Simulation summary

Hg2CdTe3 [Pmm2], V(Cd)^{0} defect, simulation box of 24 atoms
functional: r²SCAN
computed widest gap near the Fermi level: 0.268 eV
computed gap between filled and empty levels: 0.000 eV

(100)-oriented Ti2CoGe2 surface [P4/mbm], 6.1 Å thick film
functional: SOGGA
density of states within about 0.2 eV of the Fermi level: 1.119 states/eV per atom

Zr5Si3N [P63/mcm], Ge(Si) defect, on 1 of 12 sublattice sites
functional: HSE
density of states within about 0.4 eV of the Fermi level: 0.328 states/eV per atom

PtRh3Ni2Al6 [I4mm]
functional: r²SCAN
transverse speed of sound in a polycrystal: 3.241 km/s
elastic Debye temperature: 459.6 K

(11-20)-oriented Cu2Ag5 surface [R-3m], 7.0 Å thick film
functional: AM05
remark: doubtful: it includes the strain energy of another functional's geometry
surface energy: 1.31 J/m²

Cs2SrSn2S4 [C2/m], (100) surface, 7.9 Å film
functional: HISS+SOC
computed band gap: 2.59 eV

AlNi8 [I4/mmm], V(Ni)^{0} defect (next to 2 Al and 10 Ni), 27-atom supercell, Ni-rich conditions
functional: GGA-PBEsol
defect formation energy: 1.65 eV

Zr5SeO7 [R3m]
functional: GGA-PBEsol
volume: 13.8 Å³ per atom

GaCuTeS [Cc]
functional: r²SCAN
median energy of the optical transitions: 4.227 eV
energy of mixing from CuGaTe2 and CuGaS2 in the I-42d structure: 39.99 meV/atom

Pd2Nb [Immm]
functional: GGA-PBEsol
lattice constant a: 2.807 Å
lattice constant b: 3.907 Å
lattice constant c: 8.348 Å

Ga3Rh2Ru [P-3m1]
functional: MS2
density of states within about 0.4 eV of the Fermi level: 0.224 states/eV per atom

FeSc5 [C2/m]
functional: vdW-DF-C09
remark: doubtful: it includes the strain energy of another functional's geometry
energy of formation: -0.04 eV per atom